Simulation summary

Within r2SCAN-D4//PBE0-D3(BJ), the gas-phase reaction Zr(NMe2)3(NiPr2) → Zr(NMe2)3 + NiPr2 (remark: not checked against measurements) is found to have a bond dissociation enthalpy at 298 K of 340.7 kJ/mol.
the gas-phase reaction WCl5(NHMe) → WCl5 + NHMe was studied in ωB97M-V//PBE0-D3(BJ) (remark: not checked against measurements; unsure, as CCSD(T) disagrees; spin-orbit coupling is treated only roughly), where its bond dissociation enthalpy at 298 K equals 193.7 kJ/mol, its Gibbs energy of reaction at 298 K and 1 bar equals 144 kJ/mol, its Gibbs energy of reaction at 500 K and 1 bar equals 111 kJ/mol and its Gibbs energy of reaction at 700 K and 1 bar equals 77 kJ/mol.